Calculated properties

| Crystal | Case | Theory | Remark | Energy to move that O into the electrode [eV] |
|---|---|---|---|---|
| ferroelectric o-phase (Pca21) Hf₀.₅Zr₀.₅O₂ (001) layer between two grounded W (110) contacts | 8 cation planes thick, ordered alloy, bcc W strained to fit the film, abrupt single-domain model, polarization counted from cubic fluorite, polarized from bottom to top, with one O moved from the film's outermost layer into the electrode at the top interface, one per 79 Å², neutral cell | r2SCAN+rVV10 | not checked against measurements; an unfinished lab check has two electrodes in the wrong order | 3.31 |
| short-circuited RuO₂(100)/Hf₀.₅Zr₀.₅O₂(001)/RuO₂(100) capacitor with a polar Pca2_1 film and O-terminated electrodes | 8 cation planes thick, ordered alloy, rutile RuO2 strained to fit the film, abrupt single-domain model, polarization counted from cubic fluorite, polarized from bottom to top, with one O moved from the film's outermost layer into the electrode at the bottom interface, one per 79 Å², neutral cell | RPBE on r2SCAN+rVV10 geometries | not checked against measurements; includes a change in the film far from the defect; an unfinished lab check has two electrodes in the wrong order; the film became distorted at an interface | 3.78 |
| a shorted capacitor of polar (Pca21) Hf0.5Zr0.5O2 (001) between IrAl(110) electrodes | 8 cation planes thick, ordered alloy, CsCl-type IrAl strained to fit the film, abrupt single-domain model, polarization counted from cubic fluorite, polarized from bottom to top, with one O moved from the film's outermost layer into the electrode at the bottom interface, one per 79 Å², neutral cell | PBEsol on r2SCAN+rVV10 geometries | not checked against measurements; an unfinished lab check has two electrodes in the wrong order | 2.77 |
| short-circuited CoAl(110)/Hf₀.₅Zr₀.₅O₂(001)/CoAl(110) capacitor with a ferroelectric Pca2_1 film | 8 cation planes thick, ordered alloy, CsCl-type CoAl strained to fit the film, abrupt single-domain model, polarization counted from cubic fluorite, polarized from bottom to top, with one O moved from the film's outermost layer into the electrode at the bottom interface, one per 79 Å², neutral cell | PBEsol with a finer k-mesh on r2SCAN+rVV10 geometries | not checked against measurements; the electrode is strained by up to 6.9%; an unfinished lab check has two electrodes in the wrong order | 3.13 |
| short-circuited TaN(111)/Hf₀.₅Zr₀.₅O₂(001)/TaN(111) capacitor with a polar Pca2_1 film and Ta-terminated electrodes | 8 cation planes thick, ordered alloy, rock-salt TaN strained to fit the film, abrupt single-domain model, polarization counted from cubic fluorite, polarized from bottom to top, with one O moved from the film's outermost layer into the electrode at the bottom interface, one per 79 Å², neutral cell | spin-polarized r2SCAN+rVV10 on geometries relaxed without spin | not checked against measurements; an electrode reconstructed; the defect is spread over several sites; an unfinished lab check has two electrodes in the wrong order | 0.60 |
| short-circuited RuAl(110)/Hf₀.₅Zr₀.₅O₂(001)/RuAl(110) capacitor with a ferroelectric Pca2_1 film | 8 cation planes thick, ordered alloy, CsCl-type RuAl strained to fit the film, abrupt single-domain model, polarization counted from cubic fluorite, polarized from bottom to top, with one O moved from the film's outermost layer into the electrode at the bottom interface, one per 79 Å², neutral cell | spin-polarized r2SCAN+rVV10 on geometries relaxed without spin | not checked against measurements; an unfinished lab check has two electrodes in the wrong order | 2.26 |
| short-circuited RhAl(110)/Hf₀.₅Zr₀.₅O₂(001)/RhAl(110) capacitor with a ferroelectric Pca2_1 film | 8 cation planes thick, ordered alloy, CsCl-type RhAl strained to fit the film, abrupt single-domain model, polarization counted from cubic fluorite, polarized from bottom to top, with one O moved from the film's outermost layer into the electrode at the top interface, one per 79 Å², neutral cell | PBEsol with a finer k-mesh on r2SCAN+rVV10 geometries | not checked against measurements; an electrode reconstructed; the defect is spread over several sites; an unfinished lab check has two electrodes in the wrong order | 2.97 |
| ferroelectric o-phase (Pca21) Hf₀.₅Zr₀.₅O₂ (001) layer between two grounded Mo (110) contacts | 8 cation planes thick, ordered alloy, bcc Mo strained to fit the film, abrupt single-domain model, polarization counted from cubic fluorite, polarized from bottom to top, with one O moved from the film's outermost layer into the electrode at the bottom interface, one per 79 Å², neutral cell | LDA on r2SCAN+rVV10 geometries | not checked against measurements; the moved atom left the layer that it was put in; an unfinished lab check has two electrodes in the wrong order | 2.12 |